Calculated properties

[BLYP] aluminum chloride (AlCl₃), Ge_Al center in a sheet, 25% Ge: net spin magnetic moment per cell = 1 Bohr magnetons, largest on-site spin moment = 0.203 Bohr magnetons
[PBEsol0] SnGeSi₂O₈ in Cmm2, H_O center (next to 1 Ge, 1 Si and 1 Sn), 6.25% H (remark: doubtful): net spin magnetic moment per cell = 0.000 Bohr magnetons, largest on-site spin moment = 0.000 Bohr magnetons
[DFT-PBEsol] ordered In₀.₅Ga₀.₅P in P3m1, Vac_P[0] center (next to 1 Ga and 3 In), 36-atom cell (remark: doubtful): net spin magnetic moment per cell = 0.394 Bohr magnetons, largest on-site spin moment = 0.034 Bohr magnetons
[DFT-PBE] ordered AlP₀.₈As₀.₂ in R3m, Ge_Al center (site 2 of 5), 6.67% Ge (remark: doubtful): net spin magnetic moment per cell = 0.251 Bohr magnetons, largest on-site spin moment = 0.039 Bohr magnetons
[RPBE] ScCu₂GaO₄ in P3̄m1, Hg_Ga center, 1 in 4: net spin magnetic moment per cell = 0.991 Bohr magnetons, largest on-site spin moment = 0.075 Bohr magnetons
[DFT (LDA)] Al₄P₂AsSb in R3m, Ge_Sb center, 1 in 4 (remark: doubtful: the moment doesn't fit the electron count, so bands are partly filled on this k-mesh): net spin magnetic moment per cell = 0.555 Bohr magnetons, largest on-site spin moment = 0.145 Bohr magnetons
[PW91] Ga₃Al₃PAs₅ in P3m1, Sn_As center (site 5 of 5), 6.67% Sn (remark: doubtful: the moment doesn't fit the electron count, so bands are partly filled on this k-mesh): net spin magnetic moment per cell = 0.555 Bohr magnetons, largest on-site spin moment = 0.073 Bohr magnetons
[DFT-r2SCAN] silicon (Si) in C2/m, Vac_Si[0] center (site 3 of 4), 48-atom cell (remark: doubtful: the moment doesn't fit the electron count, so bands are partly filled on this k-mesh): net spin magnetic moment per cell = 1 Bohr magnetons, largest on-site spin moment = 0.203 Bohr magnetons
[DFT-PBEsol] ordered Hf₀.₅Zr₀.₅O₂ in Pban, Y_Hf center, 1 in 4: net spin magnetic moment per cell = 0.977 Bohr magnetons, largest on-site spin moment = 0.064 Bohr magnetons
[DFT-PBE] zinc thiochromite (ZnCr₂S₄) in I4₁/amd, In_Zn center, 1 in 4 (remark: doubtful: the moment doesn't fit the electron count, so bands are partly filled on this k-mesh): net spin magnetic moment per cell = 23.11 Bohr magnetons, largest on-site spin moment = 2.837 Bohr magnetons
[PBE+D3(BJ)] alpha-silicon nitride, S_N center (site 3 of 4), 1 in 16: net spin magnetic moment per cell = 1 Bohr magnetons, largest on-site spin moment = 0.175 Bohr magnetons
[DFT-PBEsol] ilmenite-type magnesium metastannate, Al_Sn center, 25% Al: net spin magnetic moment per cell = 1 Bohr magnetons, largest on-site spin moment = 0.154 Bohr magnetons